wurtzite InN(112̄0), slab thickness = 7.1 Å | DFT (PBEsol) | E_vac − E_CBM: 4.90 eV [experiment: InN (P63mc): electron affinity = 5.8 eV (approximate value)]
Ir₃In [Pm3̄m, no. 221] | LAK | density of states within about 0.4 eV of the Fermi energy: 0.899 states/eV per atom